r2SCAN+U+rVV10 gives triclinic Ca7MnO32TaW7 [P1] a shear elastic modulus of 36 GPa and an elastic modulus of 96 GPa.

r²SCAN gives orthorhombic Al5N3O3 [Pmm2] a shear elastic modulus of 71 GPa and an elastic modulus of 180 GPa.

r²SCAN gives Hf26Nb2Mo4C19N13 [P4/mmm] a shear elastic modulus of 187 GPa and an elastic modulus of 454 GPa.

r²SCAN predicts that hexagonal C2SbTi3 [P63/mmc] has a shear elastic modulus of 96 GPa and an elastic modulus of 242 GPa.

r²SCAN predicts that Cs4Ta7Se14 [P63/m] has a shear elastic modulus of 15 GPa and an elastic modulus of 41 GPa.

r²SCAN gives cubic Pd7Sc [Fm-3m] a shear elastic modulus of 55 GPa and an elastic modulus of 148 GPa.

r²SCAN gives monoclinic IrMoPd [P2/m] a shear elastic modulus of 120 GPa and an elastic modulus of 313 GPa.

r2SCAN+U gives monoclinic CrMo2NbO10 [P21/m] a shear elastic modulus of 48 GPa and an elastic modulus of 123 GPa.

GGA-PBEsol gives tetragonal H4S2Ti5 [I4/mmm] a shear elastic modulus of 63 GPa and an elastic modulus of 157 GPa.

r2SCAN+rVV10 predicts that orthorhombic GdO4Rb2Sc [Pnnm] has a shear elastic modulus of 55 GPa and an elastic modulus of 138 GPa.

r2SCAN+rVV10 predicts that rhombohedral Ag2NiPt2 [R-3m] has a shear elastic modulus of 62 GPa and an elastic modulus of 167 GPa.

r²SCAN predicts that rhombohedral B4CsO6 [R-3c] has a shear elastic modulus of 26 GPa and an elastic modulus of 66 GPa.